Compound	Space group	Functional	Formation energy [eV atom⁻¹]
Ba3LaO4	C2/m, No. 12	MACE-MPA-0 (machine-learned potential)	-2.73
TiCu2	Cmcm	SOGGA11	-0.10